Simulation summary

| crystal | space group | system | theory | result |
|---|---|---|---|---|
| CaAu4Ag2 | I4/mmm | neutral Au vacancy, 28-atom cell | HSE06 | N(E) within ~0.4 eV of EF 0.271 states/eV per atom |
| ordered Mg₀.₅Zn₁.₅Y | P-3m1 | Sr_Y defect (site 3 of 3), 1/12 substitution | HSE06 | N(E) within ~0.4 eV of EF 0.416 states/eV per atom |
| Nb₂Te | P4/nmm | ultrathin sheet, 1-layer slab | rVV10 | cleavage energy Ecl 0.57 J m-2 |
| In₂MgSr₂(1 0 0) surface | P4/mbm | 7.9 Å thick film | r2SCAN | E_surf 0.64 J m-2 |